Calculated properties

| crystal | space group | theory | shear modulus [GPa] | Young's modulus [GPa] |
|---|---|---|---|---|
| BaCuSn3 | I4mm | r²SCAN+rVV10 | 27 | 69 |
| Hf2NTi | Immm | r²SCAN | 90 | 229 |
| CaPt5 | P6/mmm | r²SCAN | 80 | 209 |
| Hf2ZrNi4Si4 | Immm | r²SCAN | 122 | 301 |
| As2Ni4Sr | P42/mnm | r²SCAN+rVV10 | 62 | 160 |
| PdTc3 | P63/mmc | r²SCAN | 158 | 398 |
| Fe2Te2Y5 | Cmcm | r²SCAN+rVV10 | 38 | 94 |
| Ti4NbNi4P4 | I4/m | r²SCAN | 110 | 279 |
| SnYZr2 | Cmcm | r²SCAN | 47 | 118 |
| AlGe3Y2 | Pnma | GGA-PBEsol | 46 | 115 |
| Ba9O24Si6Y2 | R-3 | r²SCAN+rVV10 | 50 | 125 |
| Ag5Ga | C2/m | r²SCAN+rVV10 | 23 | 63 |